{"formula": "ScZrAl4", "sg": "F-43m", "xc": "LDA", "N(E) within ~0.2 eV of E_F [states/eV per atom]": 0.410}
{"formula": "CoNiCu8", "sg": "P2/m", "xc": "PBEsol", "N(E) within ~0.2 eV of E_F [states/eV per atom]": 0.591, "DOS spin polarization near E_F [%]": -42.10, "shear modulus (VRH average) [GPa]": 68.50, "Hill Young's modulus E_H [GPa]": 182.4, "highest spin moment of any atom [μB]": 1.521, "ν_H": 0.331}
{"formula": "RbCO3", "sg": "R-3c", "case": "(11-20) in-plane biaxial strain of -3.6%, no out-of-plane cell relaxation", "xc": "HSE06", "remark": "doubtful: the average over energy may be far from the value at the Fermi level itself, and can even change the other way", "N(E) within ~0.2 eV of E_F [states/eV per atom]": 1.066}
{"formula": "La7In", "sg": "Fm-3m", "case": "uniaxially strained by +4.5% along [110], zero transverse strain", "xc": "HSE06", "N(E) within ~0.2 eV of E_F [states/eV per atom]": 1.204, "E(ε) − E(0) [meV atom⁻¹]": 10.10, "longitudinal stress in uniaxial tension (+) or compression (−) [GPa]": 1.937}